- TaNbPt₂S₆Se₂ (Cm), -4.5% biaxial strain parallel to (001): GFN1-xTB (tight binding) calculated electronic band gap 0.00 eV
- Sn₃InO (Pm3̄m), +1% biaxial strain parallel to (001): HSE calculated electronic band gap 0.00 eV
- CaNi2AgZn2 (P-3m1): PBEsol+DMFT calculated electronic band gap 0.00 eV
- HZnOF (Pnma): r²SCAN calculated electronic band gap 3.40 eV [expt.: HZnOF (Pna21): optical gap 3.25 eV (298 K, indirect transition assumed, UV-Vis Tauc plot)]